Simulation summary

[PBE+D3(BJ)] orthorhombic Cs4AgAu3O4 (No. 42): excess enthalpy over a mechanical mixture of I4/mmm CsAuO and I4/mmm CsAgO = -4.637 meV per atom
[PBE] orthorhombic Cs4Ag3AuO4 (No. 42) (remark: doubtful: it includes the strain energy of another functional's geometry): excess enthalpy over a mechanical mixture of I4/mmm CsAuO and I4/mmm CsAgO = -3.884 meV per atom